First-principles data

Compound & Symmetry & Functional & Remark & B/G & Longitudinal sound velocity [km s⁻¹] & Transverse speed of sound [km s⁻¹] & Debye-averaged speed of sound [km s⁻¹] & Debye temperature [K] & Minimum phonon thermal conductivity [W/m·K] & lab value \\
\hline
CsUP$_{3}$O$_{11}$ & P2$_{1}$/c & r2SCAN meta-GGA & - & 2.20 & 3.93 & 2.09 & 2.34 & 278 & 0.72 & - \\
K2NiF4-type Cs2CdCl4 & I4/mmm & r²SCAN+rVV10 & - & 3.02 & 3.01 & 1.44 & 1.62 & 151 & 0.32 & - \\
BaSrCuO$_{4}$ & I4mm & r2SCAN meta-GGA & metallic, and in good metals electrons carry most of the heat & 1.92 & 5.50 & 3.05 & 3.39 & 420 & 1.1 & - \\
Sr$_{2}$Co$_{2}$Ge$_{2}$C & C2/m & r2SCAN meta-GGA & metallic, and in good metals electrons carry most of the heat & 1.62 & 4.48 & 2.61 & 2.89 & 323 & 0.76 & - \\
wurtzite ZnTe & - & r²SCAN+rVV10 & - & 2.10 & 3.86 & 2.08 & 2.32 & 228 & 0.48 & ZnTe (F-43m): longitudinal speed of sound 3.8 km/s (298 K), Debye temperature 223 K \\
ZrPt$_{5}$P & P4/mmm & r2SCAN meta-GGA & metallic, and in good metals electrons carry most of the heat & 3.69 & 4.37 & 1.95 & 2.20 & 260 & 0.73 & - \\
ZrFeP & P4/nmm & r2SCAN meta-GGA & metallic, and in good metals electrons carry most of the heat & 1.71 & 6.67 & 3.82 & 4.24 & 515 & 1.3 & - \\
La$_{4}$NiFe$_{3}$O$_{12}$ & P-1 & r²SCAN+U & metallic, and in good metals electrons carry most of the heat & 2.23 & 6.31 & 3.34 & 3.74 & 486 & 1.4 & - \\